Simulation summary

r²SCAN gives a (111)-oriented surface of hafnium silicide HfSi (space group Cmcm) (top layer Si, then Hf) a mean of the two principal surface stresses (tension positive) of 2.0 N/m.